CaB2GeO6 in No. 148 by DFT (r2SCAN) -> lowest optical-branch frequency at the BZ center (negative for an imaginary mode) 186.6 cm⁻¹
TiCu3LiTe4 in No. 215, biaxial ε_∥ = +1.5%, (111) plane by DFT-PBEsol -> lowest optical-branch frequency at the BZ center (negative for an imaginary mode) 57.65 cm⁻¹, ⟨ε_∞⟩ 9.565, n_avg (long-wavelength limit, mean over directions) 3.093
Zn2BaP2 in No. 164 by DFT-PBEsol -> lowest optical-branch frequency at the BZ center (negative for an imaginary mode) 72.03 cm⁻¹, directionally averaged lattice thermal conductivity κ_L at 300 K 6.230 W m-1 K-1, in-plane (⊥ c) lattice thermal conductivity at 300 K 6.915 W m-1 K-1, lattice thermal conductivity κ_L along c at 300 K 4.860 W m-1 K-1, orientation-averaged phonon thermal conductivity at 300 K for isotopically pure material 6.451 W m-1 K-1
Cd5S3Te2 in No. 44 by DFT-PBEsol -> lowest optical-branch frequency at the BZ center (negative for an imaginary mode) 29.49 cm⁻¹, directionally averaged lattice thermal conductivity κ_L at 300 K 3.914 W m-1 K-1, orientation-averaged phonon thermal conductivity at 300 K for isotopically pure material 3.967 W m-1 K-1
AgK3Cl4 in No. 65 by optB88-vdW -> lowest optical-branch frequency at the BZ center (negative for an imaginary mode) 45.55 cm⁻¹
CdAs2 (cadmium diarsenide) in No. 96 by DFT-PBEsol -> lowest optical-branch frequency at the BZ center (negative for an imaginary mode) 26.90 cm⁻¹
Mg2Zn2SeTe3 in No. 160, uniaxial strain ε = -1% along [11-20] by DFT-PBEsol -> lowest optical-branch frequency at the BZ center (negative for an imaginary mode) 27.76 cm⁻¹
PdInSb in P4/nmm by DFT-PBEsol -> lowest optical-branch frequency at the BZ center (negative for an imaginary mode) 69.11 cm⁻¹, 300 K lattice-scattering resistivity in the basal plane 17.32 micro-ohm cm, c-axis ρ_e-ph at 300 K 29.95 micro-ohm cm, λ 0.598, electronic mean free path ℓ at 300 K 6.502 nm